Simulation summary

ReTiMoS6 in P3m1 by DFT (LDA) -> average DOS within approximately ±0.2 eV of the Fermi level 0.496 states/eV per atom, largest local magnetic moment (spin contribution) 0.000 Bohr magnetons
V$_5$Ir intermetallic in Cmmm by r²SCAN+SOC -> average DOS within approximately ±0.2 eV of the Fermi level 0.728 states/eV per atom
CrB-type ScSi in Cmcm by DFT-PBEsol -> average DOS within approximately ±0.2 eV of the Fermi level 0.520 states/eV per atom, average Fermi velocity 4.221 10⁵ m/s
Ca2YS3 in P-3m1, +3% uniaxial strain along [0001] by r²SCAN+D3(BJ) -> average DOS within approximately ±0.2 eV of the Fermi level 0.211 states/eV per atom, strain energy 6.161 meV per atom, uniaxial stress (+ tensile, − compressive) 3.058 GPa
yttrium titanium phosphide YTiP$_2$ in R$\bar{3}$m by DFT-PBEsol -> average DOS within approximately ±0.2 eV of the Fermi level 0.524 states/eV per atom, average Fermi velocity 4.297 10⁵ m/s, polycrystalline shear modulus in the Voigt-Reuss-Hill approximation 71.68 GPa, Hill-averaged Young's modulus 178.5 GPa, single-crystal elastic constant C11 206.0 GPa, single-crystal elastic constant C12 57.99 GPa
tin telluride (SnTe) in Pnma, -2% biaxial strain in the (100) plane by rVV10 -> average DOS within approximately ±0.2 eV of the Fermi level 0.041 states/eV per atom, strain energy 6.774 meV per atom, mean in-plane stress (negative in compression) -1.639 GPa
BaLaAu$_2$Sn$_2$ intermetallic in P$\bar{3}$m1, +0.5% uniaxial strain along [0001] by DFT (LDA) -> average DOS within approximately ±0.2 eV of the Fermi level 0.626 states/eV per atom
titanium niobium carbide TiNbC$_2$ in P$\bar{6}$m2 by r²SCAN+SOC -> average DOS within approximately ±0.2 eV of the Fermi level 0.281 states/eV per atom, average Fermi velocity 6.072 10⁵ m/s
ordered W$_{0.75}$Mo$_{0.25}$N in P$\bar{6}$m2 by AM05 -> average DOS within approximately ±0.2 eV of the Fermi level 0.484 states/eV per atom
platinum gallium germanide Pt$_4$GaGe in P4/mmm by HSE12s+SOC -> average DOS within approximately ±0.2 eV of the Fermi level 0.138 states/eV per atom
half-Heusler MgPtSb in F-43m, +0.5% biaxial strain in the (110) plane by hybrid DFT (HSE06) -> average DOS within approximately ±0.2 eV of the Fermi level 0.350 states/eV per atom, average Fermi velocity 9.482 10⁵ m/s, strain energy 0.446 meV per atom, mean in-plane stress (negative in compression) 0.773 GPa
titanium niobium tin carbide TiNbSnC in P$\bar{6}$m2 by MS2 -> average DOS within approximately ±0.2 eV of the Fermi level 0.568 states/eV per atom